First-principles data

- Sn3SeTe2 (P-3m1): PBE0 (remark: doubtful: the step to a band edge, which was taken from another method's bands, may not hold here) computed band gap 0.28 eV
- Zn2SnGeN4 (Pc): DFT (PBEsol) lowest optical phonon at the zone centre (negative if imaginary) 107.7 cm⁻¹